Calculated properties

compound	symmetry	case	method	remark	result
Ga2 Se2 Te1	I41md	silver substituting for gallium, 1 in 12	PET-OMat-S (machine-learned potential)	-	substitution energy 2.13 eV
La3Mn2N5	Immm	-	DFT-HSE06	not the ground state	net magnetic moment 0.80 μB/atom
H5 La2	I41/amd	(110) slab, 3.9 Å film	DFT-HSE06	-	work function 1.90 eV
Ir2 La1 Sb1 Sn1	P4/nmm	-	DFT-HSE06	-	density of states within about 0.2 eV of the Fermi level 0.373 states/eV per atom
Fe1 La1	P63/mmc	neutral missing iron atom (site 2 of 2), 32-atom cell, Fe-rich	DFT-r2SCAN	doubtful: it includes the strain energy of another functional's geometry	formation energy 0.30 eV
Nb1 Sc1 Si1	P4/nmm	(100) slab, 7.7 Å film	optB86b-vdW	doubtful: it includes the strain energy of another functional's geometry	surface energy 2.17 J/m2
Cd2SSe	Pmm2	Cl substituting for S (site 2 of 2), 1 in 6	DFT-r2SCAN	-	computed widest gap near the Fermi level 0.887 eV; computed gap between filled and empty levels 0.000 eV
In4Ga2P3As3	P-4m2	neutral As vacancy (next to 4 In), 24-atom cell, from the pure elements	DFT-r2SCAN	-	formation energy 2.80 eV
Mg3Y2Cu	R-3m	Fe substituting for Cu, 1 in 4	DFT-HSE06	-	density of states within about 0.4 eV of the Fermi level 0.669 states/eV per atom; spin polarisation near the Fermi level -4.08 %; largest spin moment on one atom 3.288 μB
In3AlN3As	P3m1	Sn substituting for As, 1 in 4	DFT-r2SCAN	-	lattice constant a 3.632 Å; lattice constant c 12.17 Å; mean distance from the doped site to its 4 nearest neighbours 2.629 Å; change in volume per atom 1.681 %
In2 Mg7	P-31m	(11-20) slab, 11.0 Å film	DFT-PBEsol	-	work function 3.63 eV
Sb6 Se4 Te5	C2/m	-	HISS	-	computed smallest direct gap 0.268 eV